1. monoclinic YScInGaN4 (Pm, no. 6): r2SCAN+D3(BJ) static dielectric constant ε_0 12.3
2. rhombohedral ordered In0.5Ga0.5F3 (R-3, no. 148): GGA-PBEsol static dielectric constant ε_0 6.4